Calculated properties

amorphous InGaZnO4 generated with a cooling rate of 3 K/ps, O atom (neighbours Ga at 1.83 Å (which has 4 O), Ga at 1.87 Å (5 O), In at 2.22 Å (5 O); 3.32 Å from the defect) at an O vacancy (charge 0; the missing O was bonded to 2 In and 1 Zn; nearest metals In at 1.8 Å, In at 1.9 Å, Zn at 2.0 Å, Ga at 3.0 Å and Zn at 3.4 Å) / HSE06 ΔSCF on r2SCAN geometries (remark: not checked against measurements; a learned potential made the glass) / ΔBE(O 1s) relative to the O mean in the defect-free film: -0.63 eV